Computed values

Task: estimate the HSE06 on r²SCAN+rVV10 geometries result for a free-standing (100) film of 4 cation layers cut from polar orthorhombic (Pca21) Hf0.5Zr0.5O2 (polar axis c, Hf and Zr in alternate planes, in-plane lattice relaxed, with areas as cut, bare, faces named by its polarization as cut) (remark: not checked against measurements; the film left that phase as it relaxed, and what it became depends on the search; the k-mesh can miss a band edge).
Answer: ionization potential E_vac − E_VBM at the positively polarized surface 9.25 eV, ionisation energy at the polarisation's negative face 9.24 eV, χ (P⁺ surface) 3.51 eV, Eea (negatively polarised face) 3.50 eV and computed Eg (counting any surface states) 5.74 eV

Task: estimate the one-shot HSE06 on r²SCAN+rVV10 orbitals and geometries result for an m-HfO2 (010) slab in vacuum (P21/c, 6 cation layers) (with 1 × (3 O → 2 N) substitution on each surface per 26 Å² cell) (remark: this method missed its lab check; the k-mesh can miss a band edge).
Answer: ionization energy (IE) from the bulk VBM to the mean vacuum level of the two faces 9.01 eV